{"compound": "hexagonal KRbCs4P2", "space_group": "P-6m2", "method": "PET-MAD-S 1.6 (machine-learned potential)", "lowest Γ-point phonon frequency excluding acoustic modes (imaginary reported as negative) [1/cm]": 34.67}
{"compound": "tetragonal PbTiSn2O6", "space_group": "P4mm", "method": "MACE-MPA-0 (machine-learned potential)", "remark": "doubtful: it relaxed to a cell whose proportions differ from the given one's by over 8%", "lowest Γ-point phonon frequency excluding acoustic modes (imaginary reported as negative) [1/cm]": -62.81}